1. GdO6Sc3 (Cm): DFT-PBE average nearest-neighbor distance at the 6-coordinate Gd site 2.306 Å